Within rev-vdW-DF2 on r2SCAN+rVV10 geometries, one H2S molecule on a suspended 1H-MoS2 monolayer with a nanopore of one ring, three Mo and three S columns missing (dissociated, chemisorbed) (remark: one such state, which may not be the lowest) is found to have a largest absolute site moment pointing against the main moment, in its PAW sphere of 1.17 Bohr magnetons and a maximum atomic magnetic moment, absolute value integrated over the PAW sphere of 1.17 Bohr magnetons.
one CH4 molecule on suspended graphene containing a single-ring six-atom hole (in the van der Waals well) was studied in rev-vdW-DF2 on r2SCAN+rVV10 geometries (remark: the molecule can also react with the sheet), where its largest absolute site moment pointing against the main moment, in its PAW sphere equals 0.52 Bohr magnetons and its maximum atomic magnetic moment, absolute value integrated over the PAW sphere equals 0.52 Bohr magnetons.
graphene (free-standing) with a six-atom, single-ring vacancy, plus one S atom (at the point of landing) was studied in HSE06-D3(BJ) on r2SCAN+rVV10 geometries, where its largest absolute site moment pointing against the main moment, in its PAW sphere equals 0.57 Bohr magnetons and its maximum atomic magnetic moment, absolute value integrated over the PAW sphere equals 0.57 Bohr magnetons.